Formula & System & Theory & Remark & Result \\
\hline
amorphous SiO$_{2}$ with a surface OH concentration of 4.1 × 10¹⁴ cm⁻² & etch step (*O)2SiF2 + HF(g) + H2O(g) → (*O)SiF3 + *OH + H2O(g) (HF breaking the Si-O back bond, with H2O as the proton's relay; once the site has reacted with 1 HF), bonded neighbors of one Si in the initial state: F (1.57 Å), F (1.57 Å), O (1.61 Å), O (1.61 Å), lateral cell area 1.45 nm² & transition-state theory on HSE06-D3(BJ)//r²SCAN+rVV10 & r2SCAN+rVV10 missed its lab check on barriers; one patch of a glass that a learned potential made; one site of one small amorphous model; the surface is metastable, as it has a lower form & log10 of the rate constant (s⁻¹) from the adsorbed state at 25 °C -2.7; log10 of the rate constant (s⁻¹) from the adsorbed state at 250 °C 3.3; log10 of the rate constant (s⁻¹) from the adsorbed state at 600 °C 6.5 \\
H-covered Si(001)-2×1, calculated in a cell of four dimers & reaction H* + H* → H2(g) (recombinative desorption) at neighbouring atoms of two dimers in one row (Si-H and Si-H), periodic surface cell, 1.18 nm² & transition-state theory on RPBE//r²SCAN+rVV10 & r2SCAN+rVV10 missed its lab check on barriers & log₁₀ of the first-order rate constant for barrier crossing at 400 °C, in s⁻¹ -1.6; log₁₀ of the first-order rate constant for barrier crossing at 600 °C, in s⁻¹ 2.0; log₁₀ of the first-order rate constant for barrier crossing at 800 °C, in s⁻¹ 4.3; log₁₀ of the first-order rate constant for barrier crossing at 1000 °C, in s⁻¹ 5.9 \\
H/Si(001)-(2×1), H-covered everywhere but the reaction site & reaction SiH3Cl(g) → SiH3* + Cl* (dissociative adsorption; SiH3 goes to the Ge atom and Cl to the Si atom) at neighbouring atoms of two dimers in one row (bare Si and bare Ge), periodic surface cell, 2.36 nm² & transition-state theory on HSE06-D3(BJ)//r²SCAN+rVV10 & r2SCAN+rVV10 missed its lab check on barriers & log10 of the rate constant in s⁻¹ from the adsorbed state at 800 °C 11.3; log10 of the rate constant in s⁻¹ from the adsorbed state at 1000 °C 11.5 \\
clean Si(001)-2×1, with one C atom in the nearest like top site that isn't bonded to the site & reaction SiH2Cl2(g) → SiHCl2* + H* (dissociative adsorption) at the two atoms of one dimer (bare Si and bare Si), 2.36 nm² cell & transition-state theory on r²SCAN+rVV10 & this method missed its lab check on barriers & log10 of the rate constant in s⁻¹ from the adsorbed state at 800 °C 10.9; log10 of the rate constant in s⁻¹ from the adsorbed state at 1000 °C 11.0 \\
HfF$_{4}$(100) + 1 HfF$_{4}$ unit & ligand transfer F* + AlCl(CH3)2 → Cl* + AlF(CH3)2, which hands Cl to the added Hf atom (originally bonded to 6 F), 1.52 nm^2 surface supercell & transition-state theory on ωB97M-V//r²SCAN+rVV10 & r2SCAN+rVV10 missed its lab check on barriers; a barrierless path may exist; a higher saddle may lie on the way; a lower path may exist; the products lie above the transition state & log10 of the rate constant (s⁻¹) from the adsorbed state at 150 °C 8.8; log10 of the rate constant (s⁻¹) from the adsorbed state at 250 °C 9.6; log10 of the rate constant (s⁻¹) from the adsorbed state at 350 °C 10.0 \\
(0001)-oriented α-Al$_{2}$O$_{3}$ with a hydroxylated surface, 15.3 bridge-bonded OH per nm² & reaction O-SiMe3* + ZnEt2 → O-ZnEt* + SiMe3Et (inhibitor's displacement; following O-H* + SiMe3(NMe2) → O-SiMe3* + HNMe2; the grafted Si is bonded to one O of the surface), periodic surface cell, 1.37 nm² & transition-state theory on ωB97M-V//r²SCAN+rVV10 & not checked against measurements; a lower path may exist & log10 of the rate constant in s⁻¹ from the adsorbed state at 100 °C -38.5; log10 of the rate constant in s⁻¹ from the adsorbed state at 200 °C -27.6; log10 of the rate constant in s⁻¹ from the adsorbed state at 300 °C -20.5; log10 of the rate constant in s⁻¹ from the adsorbed state at 400 °C -15.5 \\
otherwise H-covered Ge(110) & reaction Si2H5* → SiH* + SiH4(g) (elimination from an adsorbed fragment; the group's SiH3 leaves with one of its own H atoms) at two bonded surface atoms (Ge-Si2H5 and Ge-H), 1.36 nm² cell & transition-state theory on r²SCAN+rVV10 & not checked against measurements; the products lie above the transition state & log₁₀ of the first-order rate constant for barrier crossing at 300 °C, in s⁻¹ -2.3; log₁₀ of the first-order rate constant for barrier crossing at 400 °C, in s⁻¹ 0.0; log₁₀ of the first-order rate constant for barrier crossing at 500 °C, in s⁻¹ 1.7 \\
β-Si3N4(0001) with 6.0 F and 6.0 NH per nm² & etch step (*N)2SiF2 + HF(g) → (*N)SiF3 + *NH (HF breaking the Si-N back bond; once the site has reacted with 1 HF; the site also has a dative bond to *NH2), 1.50 nm² cell & transition-state theory on HSE06-D3(BJ)//r²SCAN+rVV10 with a CCSD(T) cluster correction & r2SCAN+rVV10 missed its lab check on barriers; a lower adsorbed state, with the proton already passed, may exist & log10 of the rate constant in s⁻¹ for reaction from the adsorbed state at 25 °C -5.8; log10 of the rate constant in s⁻¹ for reaction from the adsorbed state at 250 °C 1.8 \\